Computed values

MS-B86bl run on MgSc2Se4 (magnesium scandium selenide) [P-42m] finished: electron effective mass = 1.73 electron masses
PBEsol run on LuScTa2O8 [P2], ε_biax = +1.5% in the (100) plane finished: hole mass (harmonic mean over directions) = 2.032 m_e, energy relative to the unstrained cell = 2.861 meV/atom, mean in-plane stress, positive in tension = 2.790 GPa
LDA run on UFeSe3 [Cmcm] finished: computed band gap = 0.00 eV
r²SCAN run on YPdMn [Pmma] (remark: not the ground state; doubtful) finished: lowest optical phonon at the zone centre (negative if imaginary) = 71.89 cm⁻¹
r²SCAN run on Nb2MoIr3Co6 [Pmmm], ε_biax = -2.4% in the (001) plane finished: computed band gap = 0.00 eV
EAM (force field) run on Pt3Ni5 [P4/mmm] finished: lowest optical phonon at the zone centre (negative if imaginary) = 53.01 cm⁻¹
PBEsol run on coesite (silicon dioxide), ε_biax = -1.6% in the (010) plane finished: energy relative to the unstrained cell = 4.599 meV/atom, mean in-plane stress, positive in tension = -3.590 GPa
PBEsol run on InGa2Al3P6 [P3m1] finished: transverse speed of sound in a polycrystal = 3.574 km/s, elastic Debye temperature = 428.6 K
r²SCAN run on Hf3SnO2 [C2/m] finished: density = 11.99 g/cm³, mean distance to the nearest neighbour = 2.210 Å, lattice constant a = 10.15 Å, lattice constant b = 6.481 Å, lattice constant c = 7.243 Å, β of the conventional cell = 127.1 °
r²SCAN run on CdF2 (cadmium(II) fluoride) [Pnma], ε_biax = +1% in the (010) plane finished: electron effective mass = 0.36 electron masses; vs observed: unstrained CdF2 (Fm-3m): electron mass 0.4 m_e
MGGAC run on Ba2UCuS6 [Fm-3m] finished: computed band gap = 0.00 eV
HSE06 run on AgLiMnAsTe4 [I-4] finished: largest spin moment on one atom = 4.391 μB
PBEsol run on Ba2FeTaO6 [P4/mmm] (remark: not the ground state) finished: density of states within about 0.2 eV of the Fermi level = 0.241 states/eV per atom, spin polarisation near the Fermi level = -49.92 %, largest spin moment on one atom = 3.323 μB
PBEsol run on CoPdZrSi2 [F222], ordered, space group F222 finished: density of states within about 0.4 eV of the Fermi level = 0.619 states/eV per atom, energy relative to the I-4m2 order = -22.91 meV/atom
PET-OMat-S (machine-learned potential) run on Ta3B4 [Immm] finished: formation energy = -0.77 eV per atom
LDA run on epsilon carbide (Fe3C), ε_biax = -0.75% in the (0001) plane finished: magnetic moment = 1.24 μB per atom; vs observed: unstrained Fe3C (cementite, Pnma): saturation moment per atom 1.2 μB (291 K, average per Fe atom at 18 C)